First-principles data

Task: estimate the r2SCAN result for the O-O pair ($\mathrm{O_{i}}$–$\mathrm{O_{i}}$) in silicon (Si) (charge 0, Cs symmetry, local vibrational mode: the 2nd highest of 4, an asymmetric Si-O-Si stretch).
Answer: harmonic vibrational wavenumber 1028 cm^-1, ω$_{harm}$ (64-site cell, 1 k-point) 1004 cm^-1 and harmonic mode frequency ω (¹⁸O/¹⁸O defect instead of ¹⁶O/¹⁶O) 983 cm^-1

Q: What does RPBE at r2SCAN's lattice give for the F-H pair ($\mathrm{F_{i}}$–$\mathrm{H_{i}}$) in zinc-blende SiGe (an ordered alloy, charge 0, C3v symmetry, local vibrational mode: the 3rd highest of 5, a bend or wag of H across its bonds to Ge and Si, 2-fold degenerate)?
A: The ω$_{harm}$ (64-site cell, 1 k-point) is 429 cm^-1.

Task: estimate the r2SCAN result for the Ge-H pair ($\mathrm{Ge_{Ga}}$–$\mathrm{H_{i}}$) in gallium nitride (GaN) (charge 0, Cs symmetry, local vibrational mode: the highest of 3, mainly a stretch of Ge-H).
Answer: harmonic vibrational wavenumber 1717 cm^-1 and harmonic frequency with the defect's H replaced by D 1230 cm^-1

Task: estimate the RPBE at r2SCAN's lattice result for P on Si's site next to a vacancy of Zr in ZrSiO4 [I41/amd] (charge -3, C2v symmetry, local vibrational mode: the 2nd highest of 2) (remark: its lab check passed, but had no case like this; may lie within the host's longitudinal optical band).
Answer: harmonic vibrational wavenumber 1127 cm^-1